{"formula": "w-AlN", "case": "B_{Al}–Va_{N} complex, net magnetization 0 μB (q = +3), 1 μB (q = +2)", "xc": "DFT (r2SCAN)", "remark": "such barriers missed their lab check, and real ones can be far lower", "E_b (Marcus), electron capture, q = +3 [eV]": 1.73, "E_b,p (classical, CC diagram, q = +2 before capture) [eV]": 0.07, "ΔE_b for h⁺ capture (Marcus), initial charge state +2 [eV]": 0.06}
{"formula": "ruthenium at the Σ9 (114)[1-10] symmetric tilt grain boundary in fcc rhodium", "case": "A = 1.23 nm² per solute", "xc": "DFT (r2SCAN)", "remark": "this method missed its lab check", "ΔE_seg for the most stable segregation site, bulk Rh substitutional reference (negative = attractive) [eV]": -0.06}
{"formula": "fcc Ir Σ9 (221)[1-10] symmetrical tilt grain boundary containing Cu", "case": "on Ir sites, solute coverage 1.13 atoms/nm²", "xc": "LAK + Landauer transport", "remark": "the same calculation in r2SCAN missed its lab check on pure metals' clean boundaries; may not be converged", "RA_doped − RA_clean [fΩ m²]": 0.012, "resistance-area product [fΩ m²]": 0.687, "mean electron reflectance [%]": 56.9, "area-normalised Landauer conductance, G/A [×10¹⁵ S/m²]": 0.8293}
{"formula": "InGaAs2", "case": "As PKA, CuAu-type ordered zinc blende, 2 Ga + 2 In nearest neighbours, 144-atom supercell, 0 K, PKA along [-1 0.89 0.53], 12° from the nearest bond, impact parameter 0.5 Å to the Ga atom 2.4 Å ahead along the path, single trajectory at E_PKA = 10.9 eV", "xc": "r2SCAN molecular dynamics", "E_pot(t = 7.3 fs) − E_pot(perfect crystal) [eV]": 0.98, "E_pot(t = 9.52 fs) − E_pot(perfect crystal) [eV]": 1.78, "E_pot(t = 11.85 fs) − E_pot(perfect crystal) [eV]": 2.90, "E_pot(t = 20.59 fs) − E_pot(perfect crystal) [eV]": 6.09, "E_pot(t = 27.65 fs) − E_pot(perfect crystal) [eV]": 3.99, "E_pot(t = 40.87 fs) − E_pot(perfect crystal) [eV]": 2.89}
{"formula": "Ga2O3 with an amorphous structure", "case": "O atom (bonded to 4 Ga at 1.85 to 2.16 Å), defect-free quenched configuration #5", "xc": "LAK on r2SCAN geometries", "remark": "such values missed their lab check; a learned potential made the glass; the sign means little, as η is near 1", "C_Q (e²qQ/h) of ¹⁷O [MHz]": 2.21}
{"formula": "free-standing (100) slab of polar orthorhombic (Pca21) ZrO2 with 6 cation layers", "case": "polar axis ∥ c, uncapped, 1×2 cell, Zr-site Ca doping in the first subsurface cation plane, 1 Ca and 1 O vacancy per 51 Å²", "xc": "r2SCAN on r2SCAN+rVV10 geometries", "remark": "the same calculation in r2SCAN+rVV10 missed its lab check; the doped film is only metastable with the dopants in the middle; includes a rearrangement of a face with the dopants in the middle", "ΔE_seg(Ca) relative to the middle of the film, < 0 if favorable [eV per Ca]": -0.340}
{"formula": "TiN(111), with a full layer of NH in the places of the next N", "case": "reaction N-H* + Sn(NMe2)4 → N-Sn(NMe2)3* + HNMe2 (first ligand exchange), slab model with a 0.93 nm² lateral cell", "xc": "RPBE//r2SCAN+rVV10", "remark": "not checked against measurements", "reaction energy from separated reactants to separated products [eV]": 0.52, "reaction energy excluding product desorption (separated reactants to adsorbed products) [eV]": 1.01, "energy of desorption of the gaseous product [eV]": -0.49}
{"formula": "amorphous In-Ga-O with In:Ga = 2:1", "case": "O atom (bonded to 2 In and 2 Ga; 3.61 Å from the defect) at interstitial H (charge -1; as H on metal; nearest metals In at 1.9 Å, In at 2.0 Å, In at 2.3 Å, Ga at 3.2 Å and In at 3.3 Å)", "xc": "DFT (r2SCAN)", "remark": "not checked against measurements; a learned potential made the glass; usually not the lowest form at this charge; without the cell's charged background, about 0.2 eV higher per unit of positive charge; with the core hole its sign may differ", "initial-state O 1s core-level shift (CLS) from the mean O binding energy in the defect-free film [eV]": -0.38, "initial-state contribution to the O 1s binding energy shift, referenced to the same atom with no defect present [eV]": -0.17}
{"formula": "bixbyite In2O3", "sg": "Ia-3", "case": "N on O's site next to Sn on In's site, in its lowest form at each charge", "xc": "DD-r2SCAN", "remark": "the pair may not be bound; its two charges lie on unlike sites or axes; not checked against measurements", "(+2/+1) CTL above the VBM [eV]": 1.37, "pressure derivative of the (+2/+1) level position above the valence-band maximum [meV/GPa]": -6, "rate of change with pressure of E_C − E_T for the (+2/+1) level [meV/GPa]": 41}
{"formula": "Tb-substituted Pbca HfO2 (antipolar orthorhombic), Tb/(all cations) = 18.8%, compensating O vacancy site fraction = 4.69%", "case": "zero external stress, random alloy modelled by one Hf26Tb6O61 SQS", "xc": "r2SCAN+rVV10", "remark": "a more distorted form of the stress-free antipolar phase is lower", "V per cation [Å³]": 34.21}
{"formula": "Ti2AlC", "sg": "P63/mmc, no. 194", "case": "interstitial He (He_{i}) diffusion", "xc": "PBEsol on rescaled r2SCAN geometries", "remark": "not checked against measurements", "E_m in the (001) plane (w/o ZPE) [eV]": 0.32, "diffusion barrier in the (001) plane with r2SCAN zero-point correction [eV]": 0.32}
{"formula": "an O vacancy with added S near the interface of amorphous Al2O3 on amorphous In3GaZn2O8", "case": "0.4 Å into the amorphous Al2O3 from interface 1", "xc": "hybrid DFT (HSE06)", "remark": "one site in one model; the passivant doesn't stay bonded at the defect; its depth differs with its charge; this method missed its lab check", "defect level (+6/+4) above E_V of a-In3GaZn2O8 [eV]": 1.20, "defect level (+4/+2) above E_V of a-In3GaZn2O8 [eV]": 1.76, "defect level (+4/0) above E_V of a-In3GaZn2O8 [eV]": 1.75}
{"formula": "Al", "sg": "Fm-3m", "case": "randomly placed Ta atoms on Al sites, 2.9 per 100 lattice sites", "xc": "DFT-PBEsol", "density of states at the Fermi level [states/(eV atom)]": 0.41}
{"formula": "outward diffusion of nitrogen at the Si-terminated hexagonal MoSi2(10-11) surface", "case": "subsurface (up to 2.15 Å deep) → surface, most stable site of each, for the weakest-bound N at 9.8 atoms/nm² (7/cell), others still adsorbed", "xc": "rev-vdW-DF2", "remark": "not checked against measurements; the layer reconstructs the surface, and other reconstructions may be lower; a whole plane shifted sideways, so it may depend on the slab's size; the highest saddle may be that of a move along the surface; rough, as the saddle is mainly a motion of other atoms", "ΔE_ZPE (transition state minus initial state) [eV]": -0.03, "pre-exponential factor at 300 °C [s⁻¹]": 7.8e+12}
{"formula": "the reaction (CH3)2NNH2* → CH3N(CH2)NH2* + H* on Mo(110) precovered with 10.7 CO per nm²", "case": "1.12 nm² cell", "xc": "harmonic transition-state theory on r2SCAN+rVV10//rev-vdW-DF2", "remark": "the same calculation in rev-vdW-DF2 missed its lab check on clean surfaces' barriers; the barrier may be too high, as the path starts above the reactants' lowest state; any barrier to entering the layer is left out; may be too fast, as any rise to the separated fragments isn't counted; further bonds break past the saddle", "log10(reaction probability per collision from the gas) at 300 °C, site blocking by the layer ignored": -2.8}
{"formula": "OH-terminated m-HfO2(-111) (terminal OH: 2.3 nm⁻², bridging OH: 2.3 nm⁻²)", "case": "Zr atom (in C7H11NZr; bonded to N and 5 C, and to 4 O of the surface) of the adsorbed product of the step O-H* + O-Zr(C5H5)(NMe2)2* → (O)2Zr(C5H5)(NMe2)* + HNMe2 (earlier: ZrCp(NMe2)3 binds at O-H and loses NMe2 as HNMe2), adsorption density 0.76 nm⁻²", "xc": "r2SCAN+rVV10", "remark": "the product may have lower forms", "interatomic distance between bonded Zr and N atoms [Å]": 2.29, "shortest Zr-C bond distance [Å]": 2.52, "largest bonded Zr–C distance [Å]": 2.57, "shortest Zr(adsorbate)–O(surface) bond length [Å]": 1.93, "d_max(Zr–O_surf) [Å]": 2.61, "vertical distance above the highest heavy atom of the adsorbate-free surface [Å]": 0.5}
{"formula": "clean (100) facet of MgO", "case": "ordered monolayer of the amine C10H6F17N (R-NH2 → RNH2*, R = 1H,1H,2H,2H-perfluorodecyl), packing density 3.25 molecules/nm², 2 per supercell", "xc": "rev-vdW-DF2", "remark": "this kind of calculation missed its lab check; such tilts were far too large", "avg. tail tilt vs. surface normal [degrees]": 29.5}
{"formula": "OH-terminated α-cristobalite SiO2(101) bearing 4.9 single Si–OH groups per square nanometer", "case": "N atom (in C5H15N2O3Sn; bonded to 2 C and Sn; accepting an H bond from O; one of 2 alike) of the adsorbed product of the step O-SnMe(NMe2)2* + O3 → O-Sn(NMe2)2(OOOMe)* (earlier: SnMe(NMe2)3 binds at O-H and loses NMe2 as HNMe2), adsorption density 0.61 nm⁻²", "xc": "r2SCAN ΔSCF on r2SCAN+rVV10 geometries", "remark": "not checked against measurements; the product may have lower forms", "core-level N 1s binding-energy shift (relative to N bonded to 2 C and Sn in gaseous SnMe(NMe2)3) [eV]": 1.32, "initial-state part of the N 1s shift (relative to N bonded to 2 C and Sn in gaseous SnMe(NMe2)3) [eV]": 1.95, "final-state (screening) part of the N 1s shift (relative to N bonded to 2 C and Sn in gaseous SnMe(NMe2)3) [eV]": -0.63}
{"formula": "freestanding Hf0.5Zr0.5O2 membrane with (101) faces and 6 cation layers, derived from the tetragonal P42/nmc polymorph", "case": "indexed on a 3.6 × 3.6 × 5.2 Å cell, Hf and Zr in alternate planes, with 2 H2O taken up on each face, doped with 1 Si for Hf per 45 Å² cell, dopants in the outermost cation layer at the face with the higher vacuum level before doping", "xc": "one-shot HSE06 on r2SCAN+rVV10 orbitals and geometries", "remark": "not checked against measurements; sensitive to the arrangement of H; the k-mesh can miss a band edge", "IE at the face with the higher vacuum level in the undoped film [eV]": 7.43, "ionisation potential at the surface with the lower vacuum level before doping [eV]": 7.34, "electron affinity of the surface that had the higher vacuum level before doping [eV]": 1.68, "electron affinity on the side that had the lower vacuum level in the undoped film [eV]": 1.60, "calculated bandgap energy (counting any surface states) [eV]": 5.74}
{"formula": "initially clean Ge(100)-p(2×2) (asymmetric dimers) with 1.6 Cl/nm² added", "case": "recoil ejection of Cl from the surface, individual trajectory of chlorine recoiling perpendicularly outward from the very top of the slab, initial kinetic energy 4.011 eV, 1 Cl–Ge bond to the surface, 0 K, 1.28 nm² cell", "xc": "r2SCAN molecular dynamics", "surface-normal KE of Cl (t = 13.16 fs) [eV]": 3.07, "surface-normal KE of Cl (t = 24.93 fs) [eV]": 2.16, "surface-normal KE of Cl (t = 42.28 fs) [eV]": 1.31, "surface-normal KE of Cl (t = 64.3 fs) [eV]": 0.83, "surface-normal KE of Cl (t = 90.46 fs) [eV]": 0.61}
{"formula": "single Nb dopant replacing a host atom 4.5 Å under the Ti(0001) surface", "xc": "rev-vdW-DF2", "remark": "this method missed its lab check on pure metals; magnetic, but relaxed without spin", "substitution energy E_sub (Nb on the Ti site, elemental solid reference states) [eV]": 0.33}
{"formula": "Ru", "sg": "P63/mmc, no. 194", "case": "free-standing (10-10) slab, 1.17 nm thick,, 10 atomic planes, Ru termination top and bottom with bulk-truncated d_12 = 0.78 Å, ordered H adsorption on the top side, coverage 8.7 atoms/nm², 300 K, I ∥ [1-210]", "xc": "RPBE on rescaled r2SCAN geometries", "remark": "not checked against measurements; functionals differ widely on its moments", "Sharvin conductance per unit width [G₀/nm]": 18.5, "conductance per unit cross-section in the ballistic limit [×10¹⁵ S/m²]": 1.21, "ballistic G/A as a fraction of the bulk value": 0.842, "σ/σ_bulk (same constant τ)": 0.587, "ratio of majority-spin to total ballistic conductance [%]": 51, "ballistic conductance normalized to the clean-film value in the same crystallographic direction": 0.903}
{"formula": "shorted capacitor of polar (Pca21) Hf0.5Zr0.5O2 (001) on Ti-ended TiN(111) and under Au(111)", "case": "8 cation planes thick, ordered alloy, rock-salt TiN and fcc Au strained to fit the film, abrupt single-domain model, polarization counted from cubic fluorite, polarized toward the top interface, at the interface that the polarization points away from", "xc": "r2SCAN+rVV10", "remark": "not checked against measurements; an electrode reconstructed", "distance between the film's outermost cation plane and the first electrode plane [Å]": 2.83, "intralayer buckling of the electrode's 1st layer [Å]": 0.14, "net Bader charge on the half of the electrode adjacent to the interface [e/nm²]": 6.38, "mean O Bader charge (outermost O sites of the film) [e]": -1.40, "largest outward offset of the film's O from its terminal cation layer [Å]": 1.73}
{"formula": "clean (110) surface of tungsten", "case": "I atom (bonded to Si, and to W of the surface; one of 2 alike) of intact adsorbed SiH2I2, adsorption density 0.88 nm⁻²", "xc": "r2SCAN on r2SCAN+rVV10 geometries", "remark": "at best metastable, as a reacted form is lower", "ground-state Bader charge of I [e]": -0.42, "I Bader charge (core-hole state, incl. hole charge) [e]": -0.01, "adsorbate Bader electron gain in the core-hole state (overstates charge transfer)": 0.76}
{"formula": "gas-phase dissociative electron attachment e⁻ + Zr(NMe2)3(OSiH3) → Zr(NMe2)2(OSiH3) + NMe2⁻", "xc": "B2GP-PLYP-D3(BJ)//ωB97X-D3(BJ)", "remark": "not checked against measurements", "thermodynamic threshold energy at 0 K [eV]": 3.42}
{"formula": "oxygen interstitial (O_i) in amorphous Ga-Zn oxide with Ga:Zn = 2:1", "case": "at a site where it rests at charge 0 as a peroxide ion, with O bonded to Ga at 1.90 Å, and O bonded to Zn at 2.05 Å, Zn at 2.08 Å, Ga at 2.19 Å", "xc": "HISS", "remark": "a learned potential made the glass; not checked against measurements, and a related check on crystals missed; a single hole may be bound too weakly; one site in one model; includes a lasting rearrangement of the glass", "correlation energy U including structural relaxation [eV]": -0.58}
{"formula": "amorphous SiOCN with 11 at.% H (Si40O40N18C10H14 model)", "case": "reaction Si-O + HCl → Si-Cl + H-O of one molecule with one Si-O bond, attack on one representative Si center with 2 O, 1 N and 1 C neighbors, breaking its 1.66 Å bond to the O that bridges 2 Si at 120°", "xc": "r2SCAN on r2SCAN+rVV10 geometries", "remark": "barely checked against measurements; the glass is a bond-switching model; probably about 0.2 eV too low, to judge by coupled cluster on molecules; the highest of 2 saddles", "transition-state energy relative to the gas-phase molecule and pristine glass [eV]": 2.37, "activation energy relative to the molecule's lowest-energy state next to the bond [eV]": 2.19}
{"formula": "HfZrO4", "sg": "Pc, no. 7", "case": "W_{Hf}–Va_{Hf} complex, polar orthorhombic phase, Hf and Zr in alternate (001) planes, charge -1, spin 1/2, about C1 symmetry, nucleus: Zr with 7 O at 2.01 to 2.28 Å, 2.15 Å from the atom with the most spin", "xc": "r2SCAN on HSE06 geometries", "remark": "this charge is never the stable one; the isotropic part lacks core polarization; in a test radical the isotropic part was over 25% off the all-electron value", "Zr-91 spin-dipolar hyperfine constant A_dip (A∥ = A_iso + 2A_dip) [MHz]": -1.06}
{"formula": "the gas-phase ligand exchange Sc(Me-amd)Cp2 + AlCl3 → Sc(Me-amd)CpCl + AlCpCl2", "case": "Me-amd: N,N'-dimethylacetamidinate", "xc": "PW6B95-D3(BJ)//ωB97X-D3(BJ)", "remark": "not checked against measurements", "Δ_rH(298 K) [kJ/mol]": 18.2}
{"formula": "zincite (ZnO)", "case": "Mg_{Zn}–Sn_{Zn} complex, charge +1, spin 1/2, about Cs symmetry, nucleus: O with 4 Zn at 1.96 to 1.99 Å, 3.79 Å from the atom with the most spin", "xc": "hybrid DFT (HSE06)", "remark": "probably depends on the cell's size", "¹⁷O A_iso [MHz]": -18.9, "electron–nuclear dipolar coupling constant T for ¹⁷O (A∥ = A_iso + 2T) [MHz]": -0.79, "¹⁷O nuclear quadrupole coupling e²Qq/h [MHz]": -0.35, "η_Q": 0.22, "atomic spin population (Voronoi partitioning) [electrons]": 0.008, "net s-electron spin within the atom's projector augmented-wave sphere [electrons]": 0.002}
{"formula": "(0001) surface of β-Si3N4 bearing 6.0 NH2 and 6.0 NH per square nanometer", "case": "band of the bend of NH bonded to two Si (the higher in wavenumber of 2 such; one mode per cell) at the reacting site after the step Ru(dmbd)(CO)3 → Ru(dmbd)(CO)2* + CO (dmbd = 2,3-dimethylbutadiene), computational cell 1.5 nm² in area", "xc": "r2SCAN+rVV10", "remark": "not checked against measurements; the product may have lower forms", "IR intensity per cell with the field normal to the surface [km/mol]": 10}
{"formula": "Si(001)-2×1 with adsorbed H on all spectator sites", "case": "band of the symmetric C-H stretch of CH3 bonded to Si (one mode per cell) at the reacting site after the step SiH3CH3(g) → SiH3* + CH3* (at the two atoms of one dimer (bare Si and bare Ge)), computational cell 2.4 nm² in area", "xc": "r2SCAN+rVV10", "remark": "not checked against measurements; the product may have lower forms", "IR intensity per cell with the field normal to the surface [km/mol]": 2.1}